DFT results

| crystal | symmetry | system | method | remark | indium-115 isotropic HFC constant [MHz] | axial component of the ¹¹⁵In hyperfine tensor, (A∥ − a_iso)/2 [MHz] |
|---|---|---|---|---|---|---|
| InGaZnO4 | P2/m | Zn on Ga's site next to Zn on Ga's site, Ga and Zn ordered in rows, charge 0, spin 1, about C2h symmetry, nucleus: In with 6 O at 2.15 to 2.21 Å, 4.62 Å from the atom with the most spin, mean of 4 alike | DD-PBE0 on HSE06 geometries | the isotropic part lacks core polarization | -6.49 | 0.23 |
| bixbyite In2O3 | #206 | magnesium incorporated on the indium sublattice, charge 0, spin 1/2, on the In site with 6 O at a mean 2.19 Å, about C2 symmetry, nucleus: In with 5 O at 2.12 to 2.21 Å, 2.51 Å from the atom with the most spin, mean of 2 alike | r2SCAN on HSE06 geometries | a lower, rearranged state exists; the isotropic part lacks core polarization | -139 | 2.05 |